Calculated properties

According to transition-state theory on rev-vdW-DF2//r2SCAN+rVV10, the etch step (*O)3Si(OH) + HF(g) + NH3(g) → (*O)2SiF(OH) + *OH + NH3(g) (HF breaking the Si-O back bond, with NH3 as the proton's relay) on α-quartz SiO2(10-10) with a vicinal silanol density of 7.6 nm⁻² (1.31 nm² supercell) (remark: r2SCAN+rVV10 missed its lab check on barriers; a higher saddle may lie on the way; a proton is already shared or passed in the adsorbed state; the products lie above the transition state) has a base-10 logarithm of the first-order rate constant in s⁻¹ for reaction of the adsorbed reactant at 25 °C of -17.8, a base-10 logarithm of the first-order rate constant in s⁻¹ for reaction of the adsorbed reactant at 250 °C of -4.6 and a base-10 logarithm of the first-order rate constant in s⁻¹ for reaction of the adsorbed reactant at 600 °C of 2.6. According to r2SCAN+rVV10, pseudomorphic W on bare cubic TaN(100) (1 monolayer) (remark: depends on the slab's thickness, as the crystal is unstable; includes a change of the substrate itself; a soft, vacancy-free slab, unlike the real crystal) has an average Bader charge of the first-layer atoms of 0.05 e, a size of the outermost atomic layer's Hirshfeld spin moment, per atom of 0.00 μ_B and a top-layer d-band center, ε_d − E_F of 0.20 eV. According to DD-RSH-CAM, K on Ge's site in cristobalite-like GeSe2 (I-42d) (remark: this charge state isn't settled) has a closest potassium–selenium distance, charge state 0 of 2.95 Å, a K displacement from the ideal lattice site, charge state 0 of 2.76 Å, a closest potassium–selenium distance, charge state -1 of 2.89 Å, a K displacement from the ideal lattice site, charge state -1 of 2.90 Å, a closest potassium–selenium distance, charge state -3 of 2.97 Å and a K displacement from the ideal lattice site, charge state -3 of 0.10 Å. According to r2SCAN, an O atom (neighbours Zn at 1.98 Å (which has 5 O), Zn at 2.02 Å (4 O), In at 2.11 Å (6 O), In at 2.40 Å (6 O)) in amorphous In-Zn oxide (In:Zn = 5:1) (defect-free, quenched sample 7) (remark: not checked against measurements; a learned potential made the glass) has an initial-state O 1s core-level binding energy shift relative to the O average in the defect-free film of -0.12 eV. According to RPBE//rev-vdW-DF2, SiH2I adsorbed on Si-terminated TaSi2(10-12) precovered with 7.9 Br per nm² (1.53 nm² cell) (remark: the same calculation in rev-vdW-DF2 missed its lab check on clean surfaces; the surface itself rearranges; the layer rearranges into a higher form than its reference, and a lower one may exist; an adsorbed state may be short-lived; the layer has a lower arrangement that the search missed; may include a further rebuilding of the surface) has a formation energy referenced to gas-phase SiH4, HI and H2 of 0.56 eV and an adsorption energy difference from the bare surface (positive if weaker) of 1.53 eV. According to r2SCAN+rVV10, the band of the Si-N stretch of NH bonded to Hf and Si (one mode per cell) at the reacting site after the step N-Hf(NH2)(NMe2)2* + NH3 → N-Hf(NH2)2(NMe2)* + HNMe2 (earlier: Hf(NMe2)4 binds at N-H and loses NMe2 as HNMe2, then NH3 replaces the grafted group's NMe2 with NH2, releasing HNMe2) on β-Si3N4(0001) covered with NH2 (6.0 nm⁻²) and NH (6.0 nm⁻²) (1.5 nm² supercell) (remark: the product may have lower forms) has an average length of the stretching bonds of 1.692 Å, an interatomic force constant along the bond axis, from the Cartesian Hessian of 22.7 eV/Å² and an assigned motion's contribution to the vibrational band of 40 %. At the r2SCAN level, an O atom (bonded to 1 In and 2 Ga; 2.59 Å from the defect) at interstitial H (charge -1; as H on metal; nearest metals Ga at 1.7 Å, In at 1.9 Å, In at 2.4 Å, Ga at 2.9 Å and Ga at 3.4 Å) in a-InGaO (In:Ga = 1:2) (remark: such values missed their lab check; a learned potential made the glass; usually not the lowest form at this charge) shows an oxygen-17 quadrupolar coupling C_Q of 5.32 MHz and an electric-field-gradient (EFG) asymmetry η of 0.28. At the HSE06 on r2SCAN geometries level, a Ga atom (bonded to 5 O at 1.88 to 2.05 Å) in a-InGaO (In:Ga = 1:5) (non-defective cell, melt-quench realization 8) (remark: such values missed their lab check; a learned potential made the glass; the sign means little, as η is near 1) shows a ⁷¹Ga quadrupole coupling constant (C_Q) of 7.8 MHz. According to r2SCAN, an In-site vacancy neighboring a substitutional Sn impurity at the Ga site in GaInO4Zn (P2/m) (with an ordered cation distribution, In sublattice site surrounded by 6 O at 2.19 Å on average, net spin moment 1 μB when the charge is -1 and 0 μB when it is -2) (remark: the same atoms are lower as another defect; such energies were too low in their lab check) has a vertical photoluminescence energy for electron capture at charge -1 of 0.93 eV, a vertical photoionization energy for electron emission from charge state -2 of 1.68 eV, a vertical PL energy, valence band hole captured by the defect at q = -2 of 0.11 eV and an E_abs for hole photoemission to the valence band from q = -1 (vertical) of 0.86 eV. According to transition-state theory on ωB97M-V//r2SCAN+rVV10, the reaction H* + H* → H2(g) (recombinative desorption) at two top atoms that face each other across a trough (Ga-H and N-H) on otherwise clean GaN(10-10) surface (surface cell area 1.32 nm²) (remark: r2SCAN+rVV10 missed its lab check on barriers) has a log10 of the rate constant in s⁻¹ at 700 °C of 5.2, a log10 of the rate constant in s⁻¹ at 900 °C of 6.5 and a log10 of the rate constant in s⁻¹ at 1100 °C of 7.5. At the TASK level, V_O near an interface of HfO2/SiO2/Si(001) (1.8 Å into amorphous HfO2 from interface 3 (the second SiO2/HfO2 interface), site bonded to 3 Hf) (remark: one site in one model; a lower structure may be missing; the same calculation in HSE06 missed its lab check) shows a disproportionation energy U_eff for 2 D^q → D^(q+1) + D^(q−1), q = +1 of 0.31 eV. According to HSE06 on r2SCAN geometries, an O atom (bonded to 1 Ga and 3 Zn; 2.91 Å from the defect) at an O vacancy with one H 2.1 Å away (charge -1; as H on metal; the missing O was bonded to 2 Ga and 1 Zn; the metals nearest to the vacant site are Ga at 1.4 Å, Ga at 1.4 Å, Zn at 2.1 Å, In at 3.1 Å and Zn at 3.1 Å) in In-Ga-Zn oxide (amorphous, 1:1:2 metal atomic ratio) (remark: such values missed their lab check; a learned potential made the glass; metals trap two of the electrons, and in HSE06 such forms are almost never as stable as charge +1) has an oxygen-17 quadrupolar coupling C_Q of 2.30 MHz. At the HSE06 ΔSCF on r2SCAN+rVV10 geometries level, a Cl atom (bonded to Si, and to Si of the surface) of intact adsorbed SiMe3Cl on Si0.5Ge0.5(100)-p(2×2) (clean, asymmetric-dimer model) (adsorption density 0.82 nm⁻²) (remark: not checked against measurements; one random arrangement of the alloy; at best metastable, as a reacted form is lower) shows a ΔBE(Cl 2p3/2) relative to gas-phase (CH3)3SiCl (Cl bonded to Si) of -0.12 eV. At the harmonic transition-state theory on rev-vdW-DF2 level, the reaction IrH(CO)4* → Ir(CO)4* + H* on Ir(111) precovered with 5.8 CO per nm² (1.03 nm² cell) (remark: this method missed its lab check on clean surfaces' barriers; the layer rearranges into a higher form than its reference, and a lower one may exist; only an estimate, as no saddle converged; may be too fast, as any rise to the separated fragments isn't counted) shows a log10 of the reactive sticking probability at 300 °C, assuming no blocking by the layer of 0.0. According to RPBE on r2SCAN geometries, a substitutional vanadium impurity at the Nb site in N3Nb4 (I4/mmm) (lowest-energy inequivalent site) (remark: not checked against measurements) has a defect formation energy of dissolved V, chemical potentials fixed by bulk V and bulk Nb of 0.24 eV. According to LAK on r2SCAN geometries, an O atom (bonded to 4 In; 3.01 Å from the defect) at interstitial H (charge -1; as H on metal; nearest metals In at 1.9 Å, In at 2.0 Å, In at 2.8 Å, In at 3.3 Å and In at 3.6 Å) in In2O3 (amorphous) (remark: such values missed their lab check; a learned potential made the glass; usually not the lowest form at this charge) has an oxygen-17 quadrupolar coupling C_Q of 2.29 MHz. According to optB86b-vdW, a bilayer of GaSe-type Ga2SeTe (Se-Ga-Ga-Te from the bottom) on ZrSe2 in AbC BaaB stacking (site order bottom to top, uppercase = anion, coherently strained layers) (remark: not checked against measurements; rough, as the gap is nearly or fully closed) has an electrostatic potential offset between vacuum plateaus (top minus bottom) of 376.5 mV, an ω_shear (rigid layers) of 11.9 1/cm and an interlayer breathing mode of rigid layers of 26.8 1/cm. According to optB88-vdW//rev-vdW-DF2, SiH2I adsorbed on Si-terminated MnP-type RhSi(011) (axes b < a < c) precovered with 4.4 PF3 per nm² (1.58 nm² surface supercell) (remark: the same calculation in rev-vdW-DF2 missed its lab check on clean surfaces) has a formation energy referenced to gas-phase SiH4, HI and H2 of -0.95 eV and an adsorption energy difference from the bare surface (positive if weaker) of 1.28 eV. At the LDA on r2SCAN+rVV10 geometries level, a (001)-oriented polar orthorhombic Hf0.5Zr0.5O2 film (space group Pca2_1) between two short-circuited RuAl(110) electrodes (8 cation planes thick, ordered alloy, CsCl-type RuAl strained to the film, abrupt single-domain model, polarization referenced to cubic fluorite, 1/2 H added per outermost cation at the top interface, P pointing toward the top interface) (remark: not checked against measurements) shows a change in the top electron barrier on going from the stoichiometric to the off-stoichiometric interface of 0.23 eV. At the r2SCAN level, an O atom (bonded to 4 Zn; to 1 In and 3 Zn without the defect; 2.72 Å from the defect) at interstitial H (charge -1; as a hydroxyl; nearest metals Zn at 2.5 Å, Zn at 2.6 Å, Zn at 2.7 Å, Zn at 2.8 Å and Zn at 2.9 Å) in a-InZnO (In:Zn = 1:2) (remark: not checked against measurements; a learned potential made the glass; it may ionize in a larger cell; metals trap two of the electrons, and in HSE06 such forms are almost never as stable as charge +1; includes a lasting rearrangement of the glass; without the cell's charged background, about 0.2 eV higher per unit of positive charge; with the core hole its sign may differ) shows an initial-state O 1s core-level binding energy shift relative to the O average in the defect-free film of 0.00 eV and an initial-state chemical shift of the O 1s XPS binding energy from the same atom's defect-free value of -0.41 eV. At the r2SCAN level, Al diffusion along the Σ17 (530)[001] symmetric tilt grain boundary in bcc Mo (remark: this method missed its lab check) shows an E_seg relative to the most stable bulk Mo site (negative = bound) of -0.15 eV. At the HSE06 on r2SCAN geometries level, an O atom (bonded to 2 Ga and 1 Zn; 3.76 Å from the defect) at an O vacancy (charge 0; the missing O was bonded to 2 In and 2 Zn; nearest metals In at 1.6 Å, Zn at 1.8 Å, In at 2.3 Å, Zn at 2.5 Å and Zn at 3.4 Å) in In-Ga-Zn oxide (amorphous, 2:1:3 metal atomic ratio) (remark: such values missed their lab check; a learned potential made the glass) shows an oxygen-17 quadrupolar coupling C_Q of -4.11 MHz. At the ωB97M-V/SMD//B3LYP-D4 level, TS3 (aqueous Ge–O cleavage by HF2⁻, Ge(OGeH3)(OH)2-OGeH3 cluster model of GeO2) (3 further explicit waters, etchant at 1 mol/L, associative path; at this point: Ge-O breaks) shows a Ge-O Wiberg bond order (bond to the leaving group) of 0.09, an IAO partial charge of the central Ge of 1.79 e and an IAO charge on the leaving O of -0.86 e. At the RPBE//rev-vdW-DF2 level, the reaction AlCl3* → AlCl2* + Cl* on Al-terminated θ-CuAl2(001) precovered with 2.2 dmap per nm² (1.83 nm² cell, dmap: 1-dimethylamino-2-propoxide) (remark: the layer rearranges into a higher form than its reference, and a lower one may exist) shows an E_TS relative to the gas-phase reactant of 0.38 eV.